First-principles data

At the optB88-vdW level, rhombohedral C4Cl3CoO4Ge (No. 146) (at 2 GPa) (remark: doubtful: the cell isn't fully relaxed) shows an electron effective mass of 2.29 m_0.